Simulation summary

[detailed balance with unit sticking on rev-vdW-DF2] Al(CH3)ClI adsorbed on Al-terminated γ-TiAl(110) (remark: this method missed its lab check on binding energies; some starts fell apart, so it may be short-lived): log10 of the desorption rate constant in s⁻¹ at 200 °C = -1.0, log10 of the desorption rate constant in s⁻¹ at 300 °C = 2.2, log10 of the desorption rate constant in s⁻¹ at 400 °C = 4.4
[detailed balance with unit sticking on r2SCAN+rVV10//rev-vdW-DF2] Co(acac)2 adsorbed on Co/Si-terminated CoSi(100), acac: acetylacetonate (remark: the same calculation in rev-vdW-DF2 missed its lab check on binding energies; may be bound too weakly, as this method favours another spin; the slab's lower magnetic state isn't used): log10 of the desorption rate constant in s⁻¹ at 200 °C = -9.8, log10 of the desorption rate constant in s⁻¹ at 300 °C = -4.7, log10 of the desorption rate constant in s⁻¹ at 400 °C = -1.1
[detailed balance with unit sticking on RPBE//rev-vdW-DF2] N2H4 adsorbed on Ir(211) (remark: the same calculation in rev-vdW-DF2 missed its lab check on binding energies): log10 of the desorption rate constant in s⁻¹ at 200 °C = 4.9, log10 of the desorption rate constant in s⁻¹ at 300 °C = 7.0, log10 of the desorption rate constant in s⁻¹ at 400 °C = 8.4
[detailed balance with unit sticking on rev-vdW-DF2] Al(dmap)Cl2 adsorbed on Al-terminated θ-CuAl2(001), dmap: 1-dimethylamino-2-propoxide (remark: this method missed its lab check on binding energies): log10 of the desorption rate constant in s⁻¹ at 200 °C = -0.9, log10 of the desorption rate constant in s⁻¹ at 300 °C = 2.3, log10 of the desorption rate constant in s⁻¹ at 400 °C = 4.6
[detailed balance with unit sticking on rev-vdW-DF2] CHCCHCCCHCHO* on Ru(10-11) (remark: this method missed its lab check on binding energies): log10 of the desorption rate constant in s⁻¹ at 200 °C = -59.9, log10 of the desorption rate constant in s⁻¹ at 300 °C = -45.7, log10 of the desorption rate constant in s⁻¹ at 400 °C = -35.7
[detailed balance with unit sticking on rev-vdW-DF2] SiH2I2 adsorbed on the Ni/Si-terminated NiSi(111) surface (remark: this method missed its lab check on binding energies; some starts fell apart, so it may be short-lived): log10 of the desorption rate constant in s⁻¹ at 200 °C = 10.1, log10 of the desorption rate constant in s⁻¹ at 300 °C = 11.2, log10 of the desorption rate constant in s⁻¹ at 400 °C = 11.9
[detailed balance with unit sticking on rev-vdW-DF2] Al(CH3)Br2 adsorbed on the Al/Sc-terminated Al3Sc(111) surface (remark: this method missed its lab check on binding energies; some starts fell apart, so it may be short-lived): log10 of the desorption rate constant in s⁻¹ at 200 °C = -2.8, log10 of the desorption rate constant in s⁻¹ at 300 °C = 0.6, log10 of the desorption rate constant in s⁻¹ at 400 °C = 2.9
[detailed balance with unit sticking on rev-vdW-DF2] AlCl3 adsorbed on Al-terminated RuAl(100) (remark: this method missed its lab check on binding energies): log10 of the desorption rate constant in s⁻¹ at 200 °C = -9.3, log10 of the desorption rate constant in s⁻¹ at 300 °C = -4.8, log10 of the desorption rate constant in s⁻¹ at 400 °C = -1.6
[detailed balance with unit sticking on rev-vdW-DF2] CH3C(CH2)CH3 adsorbed on Si-terminated tetragonal MoSi2(112) (remark: this method missed its lab check on binding energies): log10 of the desorption rate constant in s⁻¹ at 200 °C = 6.0, log10 of the desorption rate constant in s⁻¹ at 300 °C = 8.1, log10 of the desorption rate constant in s⁻¹ at 400 °C = 9.5
[detailed balance with unit sticking on rev-vdW-DF2] Ni(acac)2* on the Ni(111) surface, acac: acetylacetonate (remark: this method missed its lab check on binding energies): log10 of the desorption rate constant in s⁻¹ at 200 °C = -2.7, log10 of the desorption rate constant in s⁻¹ at 300 °C = 1.5, log10 of the desorption rate constant in s⁻¹ at 400 °C = 4.3
[detailed balance with unit sticking on RPBE//rev-vdW-DF2] BH2OC(CH3)(CHC(CH3)(O)) adsorbed on Mo(110) (remark: the same calculation in rev-vdW-DF2 missed its lab check on binding energies): log10 of the desorption rate constant in s⁻¹ at 200 °C = 4.7, log10 of the desorption rate constant in s⁻¹ at 300 °C = 7.4, log10 of the desorption rate constant in s⁻¹ at 400 °C = 9.2
[detailed balance with unit sticking on rev-vdW-DF2] AlF2I adsorbed on the Al/Ir-terminated IrAl(110) surface (remark: this method missed its lab check on binding energies; a pose with a barely broken bond is lower; some starts fell apart, so it may be short-lived): log10 of the desorption rate constant in s⁻¹ at 200 °C = -9.8, log10 of the desorption rate constant in s⁻¹ at 300 °C = -5.1, log10 of the desorption rate constant in s⁻¹ at 400 °C = -1.9
[detailed balance with unit sticking on r2SCAN+rVV10//rev-vdW-DF2] Al(C2H5)2(EtCp) adsorbed on Al/Ni-terminated NiAl(110) (remark: the same calculation in rev-vdW-DF2 missed its lab check on binding energies; a bond is so stretched that an adsorbate may be little more than its pieces; some starts fell apart, so it may be short-lived): log10 of the desorption rate constant in s⁻¹ at 200 °C = 1.3, log10 of the desorption rate constant in s⁻¹ at 300 °C = 4.4, log10 of the desorption rate constant in s⁻¹ at 400 °C = 6.6
[detailed balance with unit sticking on r2SCAN+rVV10//rev-vdW-DF2] CO* on Pt(111) (remark: the same calculation in rev-vdW-DF2 missed its lab check on binding energies): log10 of the desorption rate constant in s⁻¹ at 200 °C = -6.1, log10 of the desorption rate constant in s⁻¹ at 300 °C = -2.2, log10 of the desorption rate constant in s⁻¹ at 400 °C = 0.5
[detailed balance with unit sticking on r2SCAN+rVV10//rev-vdW-DF2] Al(C2H5)2Cl adsorbed on the Al/Co-terminated CoAl(110) surface (remark: the same calculation in rev-vdW-DF2 missed its lab check on binding energies; the slab's lower magnetic state isn't used): log10 of the desorption rate constant in s⁻¹ at 200 °C = -2.8, log10 of the desorption rate constant in s⁻¹ at 300 °C = 0.8, log10 of the desorption rate constant in s⁻¹ at 400 °C = 3.3
[detailed balance with unit sticking on optB88-vdW//rev-vdW-DF2] SiI3CH2CHCH2 adsorbed on Si-terminated MnP-type RhSi(011) (axes b < a < c) (remark: the same calculation in rev-vdW-DF2 missed its lab check on binding energies): log10 of the desorption rate constant in s⁻¹ at 200 °C = 3.6, log10 of the desorption rate constant in s⁻¹ at 300 °C = 6.4, log10 of the desorption rate constant in s⁻¹ at 400 °C = 8.4
[detailed balance with unit sticking on rev-vdW-DF2] W(C6H6)2 adsorbed on Si-terminated tetragonal WSi2(112) (remark: this method missed its lab check on binding energies): log10 of the desorption rate constant in s⁻¹ at 200 °C = 4.8, log10 of the desorption rate constant in s⁻¹ at 300 °C = 6.9, log10 of the desorption rate constant in s⁻¹ at 400 °C = 8.4
[detailed balance with unit sticking on rev-vdW-DF2] Si2H6 adsorbed on W(110) (remark: this method missed its lab check on binding energies; an adsorbate has partly split): log10 of the desorption rate constant in s⁻¹ at 200 °C = -32.5, log10 of the desorption rate constant in s⁻¹ at 300 °C = -23.7, log10 of the desorption rate constant in s⁻¹ at 400 °C = -17.6
[detailed balance with unit sticking on r2SCAN+rVV10//rev-vdW-DF2] CO* on Rh(111) (remark: the same calculation in rev-vdW-DF2 missed its lab check on binding energies; the slab's lower magnetic state isn't used): log10 of the desorption rate constant in s⁻¹ at 200 °C = -7.8, log10 of the desorption rate constant in s⁻¹ at 300 °C = -3.7, log10 of the desorption rate constant in s⁻¹ at 400 °C = -0.8
[detailed balance with unit sticking on r2SCAN+rVV10//rev-vdW-DF2] Co(acac)3 adsorbed on Si-terminated CoSi2(111), acac: acetylacetonate (remark: the same calculation in rev-vdW-DF2 missed its lab check on binding energies): log10 of the desorption rate constant in s⁻¹ at 200 °C = 7.7, log10 of the desorption rate constant in s⁻¹ at 300 °C = 10.0, log10 of the desorption rate constant in s⁻¹ at 400 °C = 11.6
[detailed balance with unit sticking on r2SCAN+rVV10//rev-vdW-DF2] Si2H6 adsorbate on NbSi2(10-12), Si-terminated (remark: the same calculation in rev-vdW-DF2 missed its lab check on binding energies; some starts fell apart, so it may be short-lived): log10 of the desorption rate constant in s⁻¹ at 200 °C = 6.1, log10 of the desorption rate constant in s⁻¹ at 300 °C = 7.9, log10 of the desorption rate constant in s⁻¹ at 400 °C = 9.1
[detailed balance with unit sticking on optB88-vdW//rev-vdW-DF2] Si3H8 on the Si-terminated (021) facet of TiSi2 in the C49 structure (axis convention a < c < b) (remark: the same calculation in rev-vdW-DF2 missed its lab check on binding energies; an adsorbate has partly split): log10 of the desorption rate constant in s⁻¹ at 200 °C = 9.6, log10 of the desorption rate constant in s⁻¹ at 300 °C = 11.1, log10 of the desorption rate constant in s⁻¹ at 400 °C = 12.1
[detailed balance with unit sticking on RPBE//rev-vdW-DF2] CH3C(CH2)CCH on Ru/Si-terminated RuSi(110) (CsCl prototype) (remark: the same calculation in rev-vdW-DF2 missed its lab check on binding energies): log10 of the desorption rate constant in s⁻¹ at 200 °C = 10.2, log10 of the desorption rate constant in s⁻¹ at 300 °C = 11.9, log10 of the desorption rate constant in s⁻¹ at 400 °C = 13.1
[detailed balance with unit sticking on RPBE//rev-vdW-DF2] AlHCl2* on Cu(111) (remark: the same calculation in rev-vdW-DF2 missed its lab check on binding energies): log10 of the desorption rate constant in s⁻¹ at 200 °C = 10.4, log10 of the desorption rate constant in s⁻¹ at 300 °C = 11.4, log10 of the desorption rate constant in s⁻¹ at 400 °C = 12.1